1. Co2 Ni2 Ru1 Si10 (R3m), at 1.5 gigapascals: PET-OMAD-S (machine-learned potential) average volume per atom 13.0 Å3/atom
2. GeSi7 (R3m): PBEsol average volume per atom 20.3 Å3/atom
3. Au7 Zn1 (P2/m), [010] axis strained uniaxially by -1.5%: MACE-MPA-0 (machine-learned potential) average volume per atom 17.7 Å3/atom
4. Sn3STe2 (P-3m1): PBE average volume per atom 30.0 Å3/atom
5. La4 N2 O3 (Pnnm): MACE-MPA-0+D3(BJ) (machine-learned potential) average volume per atom 17.1 Å3/atom
6. Hf1 N4 Nb2 Ta1 (P2/m), at 5 gigapascals: SCAN average volume per atom 10.7 Å3/atom
7. Ga4 N1 P3 (P-43m): PBEsol average volume per atom 17.6 Å3/atom
8. Pt1 S4 Ta1 (P2/m): PBE+D3(BJ) average volume per atom 19.1 Å3/atom